DFT results

We ran HSE on Lu2PaNpO8 [I-4m2] and found that its calculated energy gap is 2.85 eV.

When Ge3F8 [P2_1/c, #14] is calculated with evGW0, the calculated energy gap is 8.16 eV.

When MgSc4Al6O16 (magnesium scandium aluminum oxide) [C2, #5] is calculated with DD-r²SCANH, the calculated energy gap is 7.05 eV.

When CaPbSb2O7 [Imma, #74] is calculated with HSE, the calculated energy gap is 0.00 eV.

We ran HSE on YSc2AlO6 [Cmc21] and found that its calculated energy gap is 6.07 eV.

We ran HSE on CaMgS2 (calcium magnesium sulfide) [Fd-3m, #227] and found that its calculated energy gap is 3.72 eV.

We ran an optimally tuned hybrid with spin-orbit coupling on β-zinc pyrovanadate [C2/m, #12] and found that its calculated energy gap is 3.91 eV.

We ran r²SCAN on NaLaHf2O6 (sodium lanthanum hafnium oxide) [Pmn2_1, #31] and found that its calculated energy gap is 4.56 eV.